Calculated properties

Within PBE, V_La (q = 0) in intermetallic LaPd2Zn (space group No. 194) (32-atom supercell) is found to have a density of electronic states g(E) within roughly 0.4 eV on either side of the Fermi level of 0.451 states/eV per atom. Within PBEsol, Ba2Ag2PBi (space group No. 187) (remark: doubtful) is found to have a density of electronic states g(E) within roughly 0.4 eV on either side of the Fermi level of 0.132 states/eV per atom.